compound & symmetry & system & theory & remark & result \\
\hline
thermal ALD of RhAl on Al/Rh-terminated RhAl(110) from [RhCl(PF3)2]2, then Al(CH3CH(CH2)CH3)3 & - & doses: 10 Pa for 2 s then 100 Pa for 10 s, with 5 s purges & a mean-field microkinetic model on r²SCAN+rVV10//rev-vdW-DF2 (worse than guessing on published processes) & this model missed its lab check; growth from the precursor alone may be false; saturation is unsure, as dense layers rebuild the surface; growth, with solid C favoured; the co-reactant alone keeps depositing its own metal & net per-cycle Al growth at 300 °C 24 atoms/nm²; net per-cycle Rh growth at 300 °C 20 atoms/nm² \\
O vacancy in the interfacial region between Al$_{2}$O$_{3}$ and the Ga-terminated GaAs(001) substrate & - & 4.7 Å into the amorphous Al2O3 from interface 2, the lower cation-terminated (001) face of GaAs against Al2O3, at a site bonded to 4 Al & HISS & one site in one model; a metastable level in HSE06; the same calculation in HSE06 missed its lab check & Fermi level position above the GaAs VBM where the stable charge state changes between +1 and 0 1.25 eV \\
Al$_{2}$O$_{3}$ (amorphous, 7.2 surface F per nm²) & - & Mg atom (bonded to 6 C, and to 2 F of the surface) of intact adsorbed MgCp2, surface coverage 0.90 nm⁻² & HSE06 ΔSCF on r²SCAN+rVV10 geometries & its lab check passed, but had no case like this; one small patch, and a learned potential made the glass; the surface is metastable, as it has a lower form; partly dissociated, with a bond stretched by over 18%; its calibration, in a metal, may not carry over; a bond of the surface opens & Mg 2p3/2 core ionization energy (relative to the vacuum level of the surface with no adsorbate, calibrated using one experimental peak) 57.68 eV \\
a-InZnO (In:Zn = 1:5) & - & O atom (neighbours Zn at 1.98 Å (which has 4 O), Zn at 2.00 Å (4 O), In at 2.08 Å (5 O), In at 2.29 Å (6 O)), melt-quench model no. 5, without defects, 1 eV smearing, energy calibration from the experimental ZnO peak position & r²SCAN with a full core hole & not checked against measurements; a learned potential made the glass & O K-edge XANES peak height (absolute cross section, peak 1 of 2) 0.85 Mb; σ$_{abs}$ at O K-edge peak 2 of 2 1.08 Mb \\
aqueous cleavage of the Ti-N bond of Ti(NH2)3-NHTi(NH2)3 (a cluster model of a nitrogen-rich nitride of Ti) by HO2⁻ (keeping its O-O bond) & - & microsolvated by 3 extra waters, 1 mol/L etchant, metal binds the entering ligand first & ωB97M-V/C-PCM//B3LYP-D4 & this method missed its lab check; the change with temperature is unreliable; the metal has fewer neighbors than in many solids, so may react far more easily than its film; the metal may hold too few waters; ωB97M-V's barriers on metals are below measured ones; forms with a further bridge, which can be much lower, were left out & log10 of the reaction rate per bond in 1/s from the Eyring equation at 80 °C with 1 M etchant 7.7 \\
α-cristobalite SiO2(101) with 4.9 single silanols per nm² & - & band of the antisymmetric C-H stretch of CH3 bonded to C (8 modes per cell) at the reacting site after the step O-SiMe3* + [AlMe2(OiPr)]2 → O-Al2Me3(OiPr)2* + SiMe4 (earlier: SiMe3(NMe2) binds at O-H and loses NMe2 as HNMe2), 1.6 nm² cell & r²SCAN+rVV10 & not checked against measurements; the product may have lower forms & IR intensity per cell with the field normal to the surface 18 km/mol \\
a-InZnO (In:Zn = 1:1) & - & In atom (with a share of the trapped electrons; neighbours O at 2.08, 2.11 and 2.28 Å; nearest metal In at 2.82 Å; 3.17 Å from the defect) at interstitial H (charge -1; as a hydroxyl; nearest metals In at 2.6 Å, In at 2.7 Å, In at 3.2 Å, In at 3.2 Å and In at 3.4 Å) & LAK on r²SCAN geometries & such values missed their lab check, which had only other elements; a learned potential made the glass; it may ionize in a larger cell; metals trap two of the electrons, and in HSE06 such forms are almost never as stable as charge +1 & quadrupole coupling constant C_Q of ¹¹⁵In 365 MHz; asymmetry parameter of the nuclear quadrupole interaction 0.87 \\
rutile (TiO$_{2}$) & - & magnesium–vacancy defect pair (Mg$_{\mathrm{Ti}}$–V$_{\mathrm{O}}$), charge -1, spin 1/2, about C1 symmetry, nucleus: Ti with 6 O at 1.92 to 2.00 Å, 3.58 Å from the atom with the most spin, mean of 2 alike & DD-PBE0 on HSE06 geometries & hardly checked against measurements for such a metal; the orbital term is left out, and may be large & ⁴⁷Ti anisotropic hyperfine coupling b (A∥ = a + 2b) -0.42 MHz \\
CH$_{3}$CH$_{2}$OH on Mo(110) at an initial Cp coverage of 2.3 nm⁻² & - & 1.75 nm² surface supercell & rev-vdW-DF2 & this method missed its lab check on clean surfaces; the clean surface's cell may differ in width & coverage-induced change in adsorption energy from the clean surface (positive if weaker) 0.15 eV \\
aqueous [Cu(C2H2N3)(C2H3N3)(H2O)3]⁺ & - & square pyramidal, doublet, ligand bound by 2 ring N, protonated at ring N; ligand, in any protonation state: 1,2,4-triazole & ωB97M-V/SMD//B3LYP-D4 with 12 explicit outer waters & - & total IAO charge on the outer water molecules 0.26 e \\
precursor complex in the gas-phase ligand metathesis of Ta(CH$_{3}$)$_{2}$I$_{3}$ with Al(CH$_{3}$)$_{3}$ giving Ta(CH$_{3}$)$_{3}$I$_{2}$ and Al(CH$_{3}$)$_{2}$I & - & S = 0 & r²SCAN-D4//ωB97X-D3(BJ) & not checked against measurements & ΔH(298 K) relative to separated reactants -27.6 kJ/mol \\
surface reaction AlH(CH$_{3}$O)* → AlH* + CH$_{3}$O* over Al-terminated D0_23-ZrAl$_{3}$(110) & - & - & r²SCAN+rVV10//rev-vdW-DF2 & this method puts whole depositions too far uphill & surface reaction energy ΔE, each adsorbate in its own cell 0.06 eV \\
otherwise hydrogen-covered germanium (001)-(2×1) surface & - & reaction SnCl2(g) → SnCl2* (addition to dangling bonds; the Sn atom bridges the two sites) at the two atoms of one dimer (bare Ge and bare Ge), surface cell area 2.56 nm² & RPBE//r²SCAN+rVV10 & not checked against measurements; one of the step's bonds has already formed & adsorption energy of the reactant before it reacts (negative values mean binding) -0.92 eV \\
a-GaZnO (Ga:Zn = 2:1) & - & O atom (neighbours Ga at 1.80 Å (which has 3 O), Ga at 1.84 Å (4 O), Zn at 2.00 Å (4 O); 2.81 Å from the defect) at an O vacancy (charge +1; the missing O was bonded to 2 Ga and 1 Zn; nearest metals Ga at 1.7 Å, Ga at 1.7 Å, Zn at 2.1 Å, Zn at 3.6 Å and Zn at 3.8 Å) & r²SCAN & a learned potential made the glass; this form is never the stable one in HSE06 & N$_{s}$↑ − N$_{s}$↓ in the atom's PAW sphere 0.004 electrons; atomic p spin population (PAW sphere) 0.048 electrons \\
hexagonal GaN & - & lithium–silicon defect pair (Li$_{\mathrm{Ga}}$–Si$_{\mathrm{Ga}}$), charge 0, spin 1/2, about Cs symmetry, nucleus: Ga with 4 N at 1.93 to 1.96 Å, 1.94 Å from the atom with the most spin, mean of 2 alike & HSE06 & - & e²qQ/h for ⁶⁹Ga 15.3 MHz; nuclear quadrupole coupling asymmetry η 0.30; spin-up minus spin-down electron count in the atom's Voronoi cell -0.006 electrons; N$_{s}$↑ − N$_{s}$↓ in the atom's PAW sphere -0.005 electrons; PAW-sphere p spin population of the atom -0.011 electrons; d-orbital spin population in the atom's PAW sphere 0.008 electrons \\
amorphous LaAlO3 & - & one He atom, at one cell's bottleneck, in a ring of 2 Al, 2 La and 4 O atoms, centred 1.2 Å from the nearest atom of the undisturbed glass, closest contact He to O 2.18 Å & PBE0-D3(BJ) on r²SCAN+rVV10 geometries & not checked against measurements; a learned potential made the glass; bonds of the glass change & permeation energy barrier ΔE$_{perm}$ (top of the easiest pathway through the glass, with the free gas as zero) 1.18 eV; migration barrier from the lowest-energy site to the highest saddle point on the most favorable path through the glass 0.98 eV \\
insertion reaction SiH(CH$_{3}$)$_{3}$ + SiHCl → CH$_{3}$SiH(CH$_{3}$)SiHClCH$_{3}$ in the gas phase & - & - & r²SCAN-D4//ωB97X-D3(BJ) & the same calculation in ωB97M-V missed its lab check on activation energies & 298 K activation enthalpy for the singlet channel measured from the separated-reactant asymptote 41.7 kJ/mol \\
C & Fd-3m & Al on C's site next to N on C's site, charge -1, spin 1/2, about Cs symmetry, nucleus: Al with 1 N at 1.71 Å and 3 C at 1.78 to 1.80 Å, part of the defect, 2.64 Å from the atom with the most spin & PBEsol on HSE06 geometries & the isotropic part lacks core polarization & isotropic ²⁷Al HFCC -0.38 MHz; ²⁷Al dipolar hyperfine coupling b (A$_{∥}$ = a$_{iso}$ + 2b) 0.80 MHz \\
P6₃mc phase of ZnO with 1.39% of its oxygen atoms replaced by bromine (5.9×10²⁰ cm⁻³) & - & neutral dopants arranged periodically, fixed undoped r2SCAN cell, without spin-orbit interaction & TASK on r²SCAN geometries & not checked against measurements & Fermi energy measured from the bottom of the conduction band for rigid filling of the undoped host bands with as many electrons 0.789 eV; rigid-band DOS at E$_{F}$ of the host at the same n-type carrier concentration 1.4e+21 per eV per cm³ \\
m-HfO$_{2}$ & - & tungsten–vacancy defect pair (W$_{\mathrm{Hf}}$–V$_{\mathrm{O}}$), Q = 0, S = 1, O site, CN 4, avg. d(O–Hf) = 2.20 Å, ~C1 & PBEsol on HSE06 geometries & - & combined contribution of all hafnium atoms to the net spin magnetisation 0.10 electrons; combined contribution of all oxygen atoms to the net spin magnetisation 0.48 electrons; combined contribution of all tungsten atoms to the net spin magnetisation 1.43 electrons \\
first transition state in the aqueous cleavage of the Si-C bond of Si(OH)-CH2 at a corner of the cage Si4(CH2)6, whose other corners bear H (a cluster model of SiC) by acid hydrolysis with H3O⁺ & - & 3 further explicit waters, etchant at 1 mol/L, dissociative path; at this point: Si-C breaks and 3 H transfers & ωB97M-V/SMD//B3LYP-D4 & - & bond order (Wiberg) of the Si–C linkage to the departing fragment 0.46; IAO charge on the central Si atom 1.64 e; IAO partial charge of the leaving carbon atom -1.09 e \\
Pd at the Σ5 (001) twist GB in fcc Cu & - & A = 0.64 nm² per solute & r²SCAN & not checked against measurements & free surface segregation energy E$_{seg}$ (bulk Cu substitutional reference, most stable site on either fracture surface, exothermic negative) -0.12 eV \\
a bilayer of GaSe-type GaInSe2 (Se-Ga-In-Se from the bottom) on SnSe2 in AbC AbbA stacking & - & sites lettered from the bottom, anions in capitals, strained to a common lattice & rev-vdW-DF2 with spin-orbit coupling & not checked against measurements & valence band edge vs. the vacuum level above the top surface (at 0.21 of the way along Γ→K) -6.015 eV; VBM weight on layer 1 from the bottom 24 %; VBM weight on layer 2 from the bottom 76 %; energy of the conduction band bottom at M with the top-side vacuum level set to zero -5.583 eV; wavefunction weight on layer 1 from the bottom at the conduction band edge E$_{c}$ 94 %; wavefunction weight on layer 2 from the bottom at the conduction band edge E$_{c}$ 6 % \\
Pca2₁ HfO$_{2}$ with 6.25% In on cation sites, compensated by vacancies on 1.56% of O sites & - & (111) epitaxial film, biaxial strain of +2%, alloy modelled by one Hf$_{30}$In$_{2}$O$_{63}$ SQS, spatially uniform switching via a tetragonal structure & GGA-PBEsol & not checked against measurements; the tetragonal structure is distorted & energy barrier for polarization reversal 46.8 meV per formula unit; E$_{reversed}$ − E$_{initial}$ (dopants fixed in place) -6.1 meV per formula unit; P$_{s}$ = ΔP/2 along the c axis 45.9 μC/cm² \\
the aqueous reaction Si(OH)(CH3)(OSiH3)2 + NH2OH → CH4 + Si(OH)(ONH2)(OSiH3)2 & - & undissociated molecules at 1 mol/L in pure water, no explicit solvent & DLPNO-CCSD(T)/CBS//B3LYP-D4 plus ωB97M-V/SMD solvation & checked against only a few measurements & ΔG of reaction (25 °C) -86.4 kJ/mol \\
gaseous MoH5 & - & name: molybdenum pentahydride & binary-encounter-Bethe (BEB) theory on G0W0 levels//ωB97X-D3(BJ) & not checked against measurements & total cross section for ionization by electron impact at 70 eV 8.36 Å²; total cross section for ionization by electron impact at 100 eV 7.93 Å²; total cross section for ionization by electron impact at 200 eV 6.12 Å²; total cross section for ionization by electron impact at 500 eV 3.52 Å²; total cross section for ionization by electron impact at 1000 eV 2.12 Å² \\
β-Si$_{3}$N$_{4}$(0001) with NH$_{2}$ at 6.0 × 10¹⁴ cm⁻² and NH at 6.0 × 10¹⁴ cm⁻² & - & reaction N-H* + N-Zr(C5H5)(NMe2)2* → (N)2Zr(C5H5)(NMe2)* + HNMe2 (later ligand exchange; following N-H* + ZrCp(NMe2)3 → N-Zr(C5H5)(NMe2)2* + HNMe2; the grafted Zr is bonded to one NH of the surface), 1.50 nm² surface cell & r²SCAN+rVV10 & - & zero-point energy correction to the activation energy -0.11 eV \\
vacant O site near the interface of SiO$_{2}$ on the (110) surface of Si$_{0.75}$Ge$_{0.25}$ strained to Si & - & 0.1 Å into the Si0.75Ge0.25 from interface 1, total charge 0, reaction: Si-Si + H2O → Si-OH + H-Si & r²SCAN + harmonic transition-state theory & one path at one site in one model; an end point may not be fully relaxed; only H's modes are counted; no tunnelling; not checked against measurements & k$_{f}$,H/k$_{f}$,D at 125 °C 4.1; k$_{f}$,H/k$_{f}$,D at 400 °C 2.5; deuterium kinetic isotope effect (k$_{H}$/k$_{D}$) for the backward reaction at 125 °C 2.1; deuterium kinetic isotope effect (k$_{H}$/k$_{D}$) for the backward reaction at 400 °C 1.7 \\
amorphous In-Ga-Zn oxide (In:Ga:Zn = 2:3:1) & - & O atom (bonded to 1 In, 1 Ga and 1 Zn; 3.28 Å from the defect) at an O vacancy (charge 0; the missing O was bonded to 1 In and 2 Ga; nearest metals Ga at 1.5 Å, In at 1.9 Å, Ga at 2.4 Å, Ga at 3.3 Å and Ga at 3.7 Å) & LAK on r²SCAN geometries & such values missed their lab check; a learned potential made the glass & C_Q(¹⁷O) 4.26 MHz \\
cubic Y$_{2}$O$_{3}$ & Ia$\bar{3}$, no. 206 & nickel on the yttrium site (Ni$_{\mathrm{Y}}$), Y site with O coordination number 6 and average bond distance 2.28 Å, supercell moment 2 μB for charge -1, 1 μB for charge -2, metastable atomic arrangement for charge -2 & DD-r²SCAN & - & generalised configuration coordinate offset ΔQ between the -1 and -2 charge states 8.30 amu^½ Å; maximum ionic displacement between the -1 and -2 charge states 0.97 angstrom \\
gas-phase protolysis Hf(N(CH3)2)3Cp + CH3OH → Hf(N(CH3)2)2(CH3O)Cp + HN(CH3)2 & - & - & ωB97M-V//ωB97X-D3(BJ) & - & transmission coefficient κ (Eckart tunneling, highest TS, 100 °C) 1; transmission coefficient κ (Eckart tunneling, highest TS, 200 °C) 1; transmission coefficient κ (Eckart tunneling, highest TS, 300 °C) 1; transmission coefficient κ (Eckart tunneling, highest TS, 400 °C) 1 \\
bilayer of GaSe-type Ga2SSe (S-Ga-Ga-Se from the bottom) on GaS in AbbA CbbC stacking & - & stacking written from the bottom layer up, anion sites capitalized, lattice mismatch fully accommodated by strain & optB86b-vdW & not checked against measurements; sensitive to the choice of valence shells & relative stacking energy (reference: AbbA BaaB) -1.96 meV per unit cell; vdW gap d$_{vdW}$ (atomic plane to atomic plane) 3.087 angstrom \\